Simulation summary

| Compound | Space group | Case | Method | Result |
|---|---|---|---|---|
| Co2CrFe3O8 | R-3m, no. 166 | +1.5% biaxial strain in the (0001) plane | rigid-ion Morse (force field) | E(ε) − E(0) 4.620 meV per atom; average of the two in-plane principal stresses (tension taken as positive) 4.676 GPa |
| WMo3S8 | Pmm2 | - | optB86b-vdW | calculated E_g^dir 1.537 eV |
| ScGe2SbTe5 | P3m1, no. 156 | -0.5% biaxial strain in the (0001) plane | rev-vdW-DF2 | E(ε) − E(0) 0.372 meV per atom; average of the two in-plane principal stresses (tension taken as positive) -0.413 GPa |
| Si2CGe | R3m, no. 160 | - | PBE | DOS(E_F) 0.217 states/eV per atom; Fermi-surface average of v_F 7.153 10⁵ m/s |